Simulation summary

GGA-PBEsol predicts that A-type yttrium sesquioxide [P-3m1] (+3.6% shear strain between [0001] and [11-20]) has an E(ε) − E(0) of 4.674 meV/atom and a shearing stress (τ) of 3.135 GPa.
GGA-PBEsol gives Pb4SSe2Te [P4/mmm] (-1% biaxial strain in the (001) plane) an E(ε) − E(0) of 2.602 meV/atom and an average in-plane stress (tensile positive) of -1.514 GPa.
rigid-ion Morse (force field) gives cubic monocalcium silicate perovskite (+1% uniaxial strain along [001]) an E(ε) − E(0) of 0.418 meV/atom and a σ (uniaxial, tension positive) of 1.379 GPa.
GGA-PBEsol predicts that Mg3ZnS3Se [R3m] (+1% biaxial strain in the (11-20) plane) has an E(ε) − E(0) of 1.377 meV/atom and an average in-plane stress (tensile positive) of 0.982 GPa.
DFT-LDA predicts that hafnium trisulphide (HfS3) [P21/m] (+3.6% shear strain between [100] and [010]) has an E(ε) − E(0) of 2.781 meV/atom and a shearing stress (τ) of 1.298 GPa.
r²SCAN predicts that CaMg2Ag2 [I4/mmm] (+2% biaxial strain in the (100) plane) (remark: doubtful: the k-mesh, or the interpolation on it, may be too coarse) has an E(ε) − E(0) of 3.251 meV/atom and an average in-plane stress (tensile positive) of 0.920 GPa.
GAM gives Cd2Sn2AsSb3 [C2] (-1.5% uniaxial strain along [100]) an E(ε) − E(0) of 1.179 meV/atom and a σ (uniaxial, tension positive) of -0.609 GPa.
r2SCAN+D4 gives HgZn4Te5 [R3m] (-1.5% uniaxial strain along [1-100]) an E(ε) − E(0) of 1.242 meV/atom and a σ (uniaxial, tension positive) of -0.891 GPa.
r2SCAN+rVV10 gives SnPbSSe [R-3m] (-3% biaxial strain in the (0001) plane, other dimensions held) an E(ε) − E(0) of 19.98 meV/atom and an average in-plane stress (tensile positive) of -4.289 GPa.
rev-vdW-DF2 gives TeSe2 [C2] (-2.25% biaxial strain in the (010) plane) an E(ε) − E(0) of 6.198 meV/atom and an average in-plane stress (tensile positive) of -1.625 GPa.
r²SCAN predicts that GaAuZr [F-43m] (+1.5% uniaxial strain along [001], other dimensions held) has an E(ε) − E(0) of 2.415 meV/atom and a σ (uniaxial, tension positive) of 2.568 GPa.
r2SCAN+SOC predicts that CsPSSe2 [Immm] (+0.8% uniaxial strain along [100]) has an E(ε) − E(0) of 0.168 meV/atom and a σ (uniaxial, tension positive) of 0.194 GPa.